Computed values

| crystal | space group | case | theory | remark | result |
|---|---|---|---|---|---|
| Cu | Fm-3m | randomly placed Cl atoms on Cu sites, 2.9 per 100 lattice sites | PBEsol | - | smallest nearest-neighbour separation between chlorine atoms 2.85 Å; shortest Cl–Cu distance 2.27 Å; smallest nearest-neighbour separation between copper atoms 2.35 Å |
| W2N | I41/amd | randomly placed Cl atoms on N sites, 12.0 per 100 lattice sites, or 36% of the N sites | PBEsol | the lattice partly rebuilt itself on relaxing; a cell changed shape, which a film might not allow; not fully relaxed | smallest nearest-neighbour separation between chlorine atoms 2.60 Å; shortest Cl–N distance 2.41 Å; shortest Cl–W distance 2.28 Å; smallest nearest-neighbour separation between nitrogen atoms 2.55 Å; shortest N–W distance 1.93 Å; smallest nearest-neighbour separation between tungsten atoms 2.44 Å |
| TaN | Fm-3m, cubic | randomly distributed Cl_N substitutional defects, 5.8 per 100 lattice sites, or 12% of the N sites | PBEsol | the perfect host distorts too; the lattice partly rebuilt itself on relaxing; a cell changed shape, which a film might not allow | smallest nearest-neighbour separation between chlorine atoms 2.73 Å; shortest Cl–N distance 2.59 Å; shortest Cl–Ta distance 2.35 Å; smallest nearest-neighbour separation between nitrogen atoms 2.52 Å; shortest N–Ta distance 1.91 Å; smallest nearest-neighbour separation between tantalum atoms 2.56 Å |
| ZrN | Fm-3m | randomly placed Cl atoms on N sites, 5.8 per 100 lattice sites, or 12% of the N sites | PBEsol | - | smallest nearest-neighbour separation between chlorine atoms 2.88 Å; shortest Cl–N distance 2.99 Å; shortest Cl–Zr distance 2.39 Å; smallest nearest-neighbour separation between nitrogen atoms 3.08 Å; shortest N–Zr distance 2.08 Å; smallest nearest-neighbour separation between zirconium atoms 2.79 Å |
| Ta₂N | P-3m1, trigonal | randomly distributed Cl_N substitutional defects, 6.1 per 100 lattice sites, or 18% of the N sites | PBEsol | many defects may have changed form on relaxing; not fully relaxed | smallest nearest-neighbour separation between chlorine atoms 2.66 Å; shortest Cl–N distance 2.70 Å; shortest Cl–Ta distance 2.36 Å; smallest nearest-neighbour separation between nitrogen atoms 2.96 Å; shortest N–Ta distance 2.08 Å; smallest nearest-neighbour separation between tantalum atoms 2.55 Å |
| AlRh | #221 | random substitution of rhodium by chlorine, concentration 12% on the rhodium sublattice, 6.1 per 100 sites overall | PBEsol | many defects may have changed form on relaxing | smallest nearest-neighbour separation between chlorine atoms 2.70 Å; shortest Cl–Rh distance 2.38 Å; shortest Cl–Al distance 2.20 Å; smallest nearest-neighbour separation between rhodium atoms 2.84 Å; shortest Rh–Al distance 2.37 Å; smallest nearest-neighbour separation between aluminum atoms 2.57 Å |